Simulation summary

According to WC, a (101)-oriented Ca₂MgCu₄ surface (No. 140) (slab thickness = 15.0 Å) has a work function φ of 2.97 eV.
At the r²SCAN level, a (100)-oriented Pt₂CuIn surface (No. 139) (slab thickness = 4.0 Å) shows a work function φ of 4.85 eV.
According to GGA-PBEsol, the (001) surface of Hf4TiC2N3 (Immm) (7.9 Å film) has a work function φ of 3.67 eV.
According to LDA, a (112̄0)-oriented GaAlAs₂ surface (No. 164) (slab thickness = 7.5 Å) has a work function φ of 5.43 eV.